Computed values

We ran r2SCAN on Ge₃SeTe₂ (Immm) and found that its density is 6.081 g/cm³, its mean distance to the nearest neighbour is 2.891 Å, its lattice constant a is 4.141 Å, its lattice constant b is 5.871 Å, its lattice constant c is 12.40 Å and its mean distance from the Ge site to its 6 nearest neighbours is 2.930 Å. When CdSnO₃ (R3c) is calculated with r2SCAN, the density is 7.481 g/cm³, the mean distance to the nearest neighbour is 2.081 Å, the lattice constant a is 5.531 Å, the lattice constant c is 14.03 Å and the shortest distance from Sn to another atom is 2.049 Å. Experiment gives CdSnO3 (perovskite type, Pnma) a density of 7.615 g/cm³ (X-ray cell volume). When TiTa3Zr2N6 (R32) is calculated with r2SCAN, the density is 10.91 g/cm³, the mean distance to the nearest neighbour is 2.197 Å, the lattice constant a is 5.228 Å, the lattice constant c is 16.53 Å and the mean distance from the Zr site to its 6 nearest neighbours is 2.261 Å. We ran r2SCAN on MgTi₅Al₂ (Cmmm) and found that its density is 3.871 g/cm³, its mean distance to the nearest neighbour is 2.783 Å, its lattice constant a is 5.729 Å, its lattice constant b is 8.348 Å, its lattice constant c is 5.697 Å and its mean distance from Ti to its 12 nearest neighbours is 2.885 Å.